Calculated properties

Q: What does r2SCAN give for interstitial O in amorphous In-Zn oxide (In:Zn = 1:3) (at a site where it rests at charge 0 as a peroxide ion, with O bonded to Zn at 1.94 Å, Zn at 2.08 Å, Zn at 2.15 Å, and O bonded to Zn at 1.99 Å, Zn at 2.14 Å, Zn at 2.29 Å) (remark: a learned potential made the glass; not checked against measurements, and a related check on crystals missed; a single hole may be bound too weakly; one site in one model; includes a lasting rearrangement of the glass; a lower form of another sort isn't counted)?
A: The U_eff is -0.62 eV.